HSE run on chalcopyrite CuBS2, molybdenum dopant on a copper site, 1-in-10 replacement (remark: doubtful: it includes the strain energy of another functional's geometry) finished: energy of substitution = 3.59 eV
SOGGA run on Sn3Ge7 [Imm2], neutral vacancy on the tin sublattice (site 3 of 3), supercell of 30 atoms finished: D(E) averaged from about 0.4 eV below to about 0.4 eV above EF = 0.259 states/eV per atom
SOGGA run on Ti2TaNi [P4/mmm] (remark: doubtful: it relaxed to a cell whose proportions differ from the given one's by over 8%) finished: lowest optical-branch frequency at the BZ center (negative for an imaginary mode) = 123.7 1/cm
HSE run on LaNiCuSi2(100) [I-4m2], 8.2 Å thick finished: E_vac − EF = 3.89 eV
HSE03 run on Al5P2Sb3(11-20) [R3m], 8.3 Å thick finished: calculated lowest direct bandgap = 1.551 eV
HSE run on MnAgZn(110) [P4/nmm], 7.9 Å thick finished: calculated E_gap = 0.00 eV
r²SCAN run on Cu2GeSTe2(100) [Imm2], 8.3 Å thick finished: E_vac − EF = 5.19 eV
BEEF-vdW run on Cd3Zn2Te5 [Cm] finished: electron band mass = 0.07 m_0
GGA-PBEsol run on Ca3Sn [P63/mmc] finished: D(E) averaged from about 0.4 eV below to about 0.4 eV above EF = 0.439 states/eV per atom
GGA-PBEsol run on NbS [P-3m1], lithium dopant on a niobium site, 1-in-18 replacement finished: energy of substitution = -0.73 eV
r²SCAN run on BaTa2Se6 [C2/m] (remark: doubtful) finished: electron band mass = 0.93 m_0
r²SCAN-L run on HfMoSb [I4/mmm], neutral antisite molybdenum on the hafnium sublattice, supercell of 30 atoms finished: D(E) averaged from about 0.4 eV below to about 0.4 eV above EF = 0.444 states/eV per atom
HSE run on BaPt2Al2(101) [I4/mmm], 8.0 Å thick (remark: doubtful: it includes the strain energy of another functional's geometry) finished: surface energy = 0.98 J/m²
r²SCAN run on CsInF3 [R-3] finished: calculated largest energy gap near the Fermi level = 3.388 eV, calculated ε(lowest unoccupied) − ε(highest occupied) = 3.388 eV
HSEsol run on Ta4Ru3Al(110) [P4/mmm], 8.5 Å thick (remark: doubtful) finished: D(E) averaged from about 0.2 eV below to about 0.2 eV above EF = 0.360 states/eV per atom
TM run on NbOBr2 [P-1], 2D sheet, number of layers: 2 finished: E_vac − E_VBM = 5.73 eV